DFT results

A Ga atom (neighbours O at 1.84, 1.86, 1.87 and 1.94 Å; nearest metal Ga at 2.97 Å; 2.35 Å from the defect) at interstitial H (charge +1; as a hydroxyl; nearest metals Ga at 2.3 Å, Ga at 2.8 Å, Ga at 2.9 Å, Zn at 2.9 Å and Ga at 3.1 Å) in amorphous Ga-Zn-O with Ga:Zn = 5:1 was studied in DFT (r2SCAN) (remark: not checked against measurements; a learned potential made the glass; without the cell's charged background, about 0.2 eV higher per unit of positive charge; with the core hole its sign may differ), where its Ga 1s binding energy shift in the initial-state approximation, relative to the Ga mean in the pristine film equals 0.46 eV and its Ga 1s BE shift (initial state only, same atom, defective minus pristine) equals 0.31 eV.
Within DFT (r2SCAN), a Ga atom (bonded to 5 O and 1 H; to 5 O without the defect; 1.95 Å from the defect) at interstitial H (charge -1; as H on metal; nearest metals Ga at 1.6 Å, Ga at 2.0 Å, Ga at 2.9 Å, Ga at 3.0 Å and In at 3.1 Å) in amorphous In-Ga-O with In:Ga = 1:2 (remark: not checked against measurements; a learned potential made the glass; usually not the lowest form at this charge; without the cell's charged background, about 0.2 eV higher per unit of positive charge; with the core hole its sign may differ) is found to have a Ga 1s binding energy shift in the initial-state approximation, relative to the Ga mean in the pristine film of 0.15 eV and a Ga 1s BE shift (initial state only, same atom, defective minus pristine) of -0.11 eV.
A Ga atom (bonded to 4 O; 2.79 Å from the defect) at interstitial H (charge +1; as a hydroxyl; nearest metals Ga at 2.5 Å, Ga at 2.5 Å, Ga at 2.8 Å, Ga at 2.9 Å and Ga at 3.2 Å) in a-Ga₂O₃ was studied in DFT (r2SCAN) (remark: not checked against measurements; a learned potential made the glass; includes a lasting rearrangement of the glass; without the cell's charged background, about 0.2 eV higher per unit of positive charge; with the core hole its sign may differ), where its Ga 1s binding energy shift in the initial-state approximation, relative to the Ga mean in the pristine film equals 0.47 eV and its Ga 1s BE shift (initial state only, same atom, defective minus pristine) equals 0.11 eV.
A Ga atom (bonded to 4 O; 3.67 Å from the defect) at an O vacancy with one H 3.5 Å away (charge -1; as H on metal; the missing O was bonded to 1 Ga and 3 Zn; the metals nearest to the vacant site are Zn at 1.5 Å, Ga at 1.7 Å, Zn at 2.0 Å, In at 3.3 Å and Ga at 3.5 Å) in amorphous multicomponent oxide with In, Ga and Zn cations in a mole ratio of 3:2:1 was studied in DFT (r2SCAN) (remark: not checked against measurements; a learned potential made the glass; metals trap two of the electrons, and in HSE06 such forms are almost never as stable as charge +1; without the cell's charged background, about 0.2 eV higher per unit of positive charge; with the core hole its sign may differ), where its Ga 1s binding energy shift in the initial-state approximation, relative to the Ga mean in the pristine film equals 0.26 eV and its Ga 1s BE shift (initial state only, same atom, defective minus pristine) equals -0.09 eV.